DFT results

| Formula | Symmetry | System | Functional | Remark | Result |
|---|---|---|---|---|---|
| Sc2SSe2 | P-6m2 | - | PBE | - | volume per atom 25 Å^3/atom |
| TaW | Cmmm | -0.75% uniaxial strain along [001] | MACE-MPA-0 (machine-learned potential) | - | volume per atom 17 Å^3/atom |
| GeSi2O6 | C222 | -1.5% biaxial strain in the (001) plane | PBEsol | doubtful: the differences between the cells may be largely numerical noise or rounding | CBM effective mass 0.54 m₀ |
| TaSnSe4 | - | sheet | r2SCAN | doubtful: it includes the strain energy of another functional's geometry | E_f -0.6 eV atom⁻¹ |
| AgGeF6 | P-1 | - | r2SCAN | - | DOS within ~0.2 eV of EF 0.619 states/eV per atom |
| W3MoS8 | P-6m2 | (0001) in-plane biaxial strain of -3% | LDA | - | volume per atom 16 Å^3/atom |
| WP (tungsten phosphide) | P-6m2 | at p = 10 GPa | PBE | - | DOS within ~0.2 eV of EF 0.367 states/eV per atom; ⟨vF⟩ 7.027 10⁵ m/s |
| IrPdSi2 | Pmn21 | -1.5% biaxial strain in the (001) plane | PBEsol | - | volume per atom 14 Å^3/atom |